wz-GaN:Zn,Hf with 4.17% Zn and 4.17% Hf as percentages of all cation sites (fully relaxed Ga$_{44}$Zn$_{2}$Hf$_{2}$N$_{48}$ supercell, one special quasi-random structure) was studied in PBEsol (remark: not checked against measurements), where its static relative permittivity ε$_{r}$ normal to c at constant strain equals 10.39 and its ε$_{33}$^S (static) equals 11.69.

the gas-phase reaction PF5 → PF4 + F was studied in a collision-limit estimate on CCSD(T)//PBE0-D3(BJ) (remark: not checked against measurements), where its log10(k∞,max/s⁻¹) at 200 °C equals -42.6, its log10(k∞,max/s⁻¹) at 300 °C equals -32.0 and its log10(k∞,max/s⁻¹) at 400 °C equals -24.5.

Within PBEsol, pseudomorphic Rh on Ni(110) (remark: the same calculation in r2SCAN+rVV10 missed its lab check on wetting; the program warned about an electronic state) is found to have a formation energy per atom of monolayer 1 relative to the unstrained bulk metal (negative = wetting) of 0.24 eV, a change in surface energy on adding the first monolayer, relative to the bulk metal of 0.45 J m-2 and a per-atom atomization energy of the first adsorbed monolayer, to free atoms and the bare substrate of 6.44 eV.

Within r²SCAN ΔSCF, a sulfur substitutional complexed with interstitial hydrogen in diamond-cubic Ge [Fd-3m] (at the measured lattice, charge +1, atom: Ge with 1 H at 1.53 Å and 3 Ge at 2.42 Å, 1.5 Å from the defect) (remark: such values missed their lab check; one k-point can split like atoms by about 0.3 eV) is found to have a Ge 2p core-level shift relative to the perfect crystal of -0.02 eV, an initial-state contribution to the Ge 2p core-level shift relative to the perfect crystal of -0.13 eV and a final-state contribution to the Ge 2p core-level shift relative to the perfect crystal of 0.11 eV.

Within harmonic transition-state theory on optB88-vdW//rev-vdW-DF2, the decomposition of an adsorbed C6 chain to adsorbed CCCC and adsorbed C2 on NiSi(111) with mixed Ni/Si termination (chain-C6: a chain of bare carbon atoms) (remark: the same calculation in rev-vdW-DF2 missed its lab check on barriers; the surface itself rearranges; the saddle has no imaginary mode on a rigid slab; the barrier may be too low, as DFT didn't follow the whole path) is found to have a 200 °C forward rate constant, log10(k/s⁻¹) of -0.5, a 300 °C forward rate constant, log10(k/s⁻¹) of 2.0 and a 400 °C forward rate constant, log10(k/s⁻¹) of 3.7.

SrNi$_{3}$Ge$_{2}$ [P6$_{3}$/mmc] (after r2SCAN structural relaxation) was studied in LAK, where its (ρ₀λ)_a, constant mean free path equals 9.11 ×10⁻¹⁶ Ω m², its product of bulk resistivity and electron mean free path for current along c, with constant mean free path equals 129 ×10⁻¹⁶ Ω m² and its constant-mean-free-path ρλ (harmonic mean over the three principal axes) equals 13.2 ×10⁻¹⁶ Ω m².

Within HSE06-D3(BJ)//r²SCAN+rVV10, the reaction O-[C3H9Si]* + MoO2Cl2 → O-MoOCl2(O[C3H9Si])* at a full inhibitor layer of (dimethylamino)trimethylsilane (bound by SiMe3(NMe2) + H* → SiC3H9* + C2H7N; 2.7 per nm²), less one molecule per cell, on amorphous Al2O3 with 7.2 OH per nm² (1.11 nm² cell) (remark: not checked against measurements; from a constrained structure, not a true saddle; one patch of a glass that a learned potential made; the slab has a lower form) is found to have an apparent activation energy relative to the separated reactants of 0.14 eV and an activation barrier from the adsorbed state of 1.72 eV.

Within HSE06, a hafnium atom occupying a molybdenum lattice site in molybdenite (MoS$_{2}$) [P6$_{3}$/mmc] (remark: spin-orbit coupling matters here, and is left out; less sure for a partly filled d or f shell) is found to have an ε(0/−1) − E$_{v}$ of 0.21 eV, an E$_{c}$ − ε(0/−1) of 1.23 eV, an ε(−1/−2) − E$_{v}$ of 0.73 eV and an E$_{c}$ − ε(−1/−2) of 0.72 eV.

The etch step *IrF4 + *F → IrF5(g) (the Ir is an adatom, and takes F from the terrace) on Ir(111) with a terrace F density of 3.9 per nm² (1.02 nm² slab cell) was studied in r²SCAN+rVV10, where its zero-point vibrational energy correction to the activation barrier equals -0.03 eV.

The removal of one surface atom as H2O(g) on HF-dosed SiO$_{2}$ (0001) surface (α-quartz, initially 9.7 geminal Si-OH per nm²) after adsorption of 5.6 HF per nm² (1.44 nm² slab cell) was studied in HSE06//r²SCAN+rVV10 (remark: not checked against measurements; an upper bound), where its E$_{rem}$, lowest value among the sites found, any ligands sourced from the surface equals 0.49 eV.

an isolated MgO(100) slab of 7 cation planes built from the B1 (Fm-3m) phase (p(3×3) cell, clean slab) was studied in r²SCAN+rVV10 (remark: not checked against measurements), where its mean effective coordination number CN_eff for cation plane 1 from the top surface and its counterpart from the bottom surface equals 5.0, its mean effective coordination number CN_eff for cation plane 2 from the top surface and its counterpart from the bottom surface equals 6.0, its mean effective coordination number CN_eff for cation plane 3 from the top surface and its counterpart from the bottom surface equals 6.0 and its mean effective coordination number CN_eff for cation plane 4 from the top surface and its counterpart from the bottom surface equals 6.0.

Within ωB97M-V/SMD//B3LYP-D4 with no outer waters, the aqueous equilibrium [VO2F2]⁻ + HF + H2O ⇌ [VOF3(OH)(H2O)]⁻ (remark: not checked against measurements, and ωB97M-V/SMD's mean absolute error on binding constants is 8.1 log units) is found to have a log K at 25 °C of -1.2 and a ΔG°_rxn(25 °C) of 7.0 kJ mol⁻¹.